Simulation summary

## CaIr₄In₂Sn₄ in I4̄2m
DFT (r2SCAN) results
mean Bader atomic volume of calcium: 14.7 Å^3
mean Bader atomic volume of iridium: 23.5 Å^3
mean Bader atomic volume of indium: 19.8 Å^3
mean Bader atomic volume of tin: 22.0 Å^3

## YVSe₂S₂ in P1̄
r2SCAN+rVV10 results
mean Bader atomic volume of yttrium: 14.9 Å^3
mean Bader atomic volume of vanadium: 10.0 Å^3
mean Bader atomic volume of selenium: 34.1 Å^3
mean Bader atomic volume of sulfur: 30.3 Å^3

## Y₅Ag₄Ga in P4/mmm
DFT (r2SCAN) results
mean Bader atomic volume of yttrium: 17.2 Å^3
mean Bader atomic volume of silver: 30.2 Å^3
mean Bader atomic volume of gallium: 29.3 Å^3

## K₃AuSn₄ in Pmmn
DFT (r2SCAN) results
mean Bader atomic volume of potassium: 25.2 Å^3
mean Bader atomic volume of gold: 34.3 Å^3
mean Bader atomic volume of tin: 45.2 Å^3

## Pt₃GaSi₂ in P2₁/m
DFT (r2SCAN) results
mean Bader atomic volume of platinum: 20.0 Å^3
mean Bader atomic volume of gallium: 12.0 Å^3
mean Bader atomic volume of silicon: 10.0 Å^3

## Nb₂V₄Ga₃N₃ in C2/c
DFT (r2SCAN) results
mean Bader atomic volume of niobium: 14.4 Å^3
mean Bader atomic volume of vanadium: 9.4 Å^3
mean Bader atomic volume of gallium: 16.9 Å^3
mean Bader atomic volume of nitrogen: 9.8 Å^3

## Tl₂MnPuCl₈ in P1̄
r2SCAN+U results
mean Bader atomic volume of thallium: 32.3 Å^3
mean Bader atomic volume of manganese: 11.7 Å^3
mean Bader atomic volume of plutonium: 18.2 Å^3
mean Bader atomic volume of chlorine: 31.9 Å^3

## Na₃VOS₃ in Cmc2₁
DFT (r2SCAN) results
mean Bader atomic volume of sodium: 9.4 Å^3
mean Bader atomic volume of vanadium: 9.2 Å^3
mean Bader atomic volume of oxygen: 18.4 Å^3
mean Bader atomic volume of sulfur: 37.4 Å^3

## Pb₂Cu₃B₄O₁₁ in P2/c
r2SCAN+U results
mean Bader atomic volume of lead: 24.8 Å^3
mean Bader atomic volume of copper: 11.4 Å^3
mean Bader atomic volume of boron: 1.4 Å^3
mean Bader atomic volume of oxygen: 13.3 Å^3

## ScCuZn in P6̄m2
DFT (r2SCAN) results
mean Bader atomic volume of scandium: 11.4 Å^3
mean Bader atomic volume of copper: 18.5 Å^3
mean Bader atomic volume of zinc: 18.5 Å^3

## CsK2AcI6 in R3
r2SCAN+rVV10 results
mean Bader atomic volume of cesium: 41.4 Å^3
mean Bader atomic volume of potassium: 22.9 Å^3
mean Bader atomic volume of actinium: 27.5 Å^3
mean Bader atomic volume of iodine: 60.7 Å^3

## Ba₂AgZn₆Al in C2/m
DFT (r2SCAN) results
mean Bader atomic volume of barium: 29.6 Å^3
mean Bader atomic volume of silver: 25.2 Å^3
mean Bader atomic volume of zinc: 21.7 Å^3
mean Bader atomic volume of aluminum: 17.2 Å^3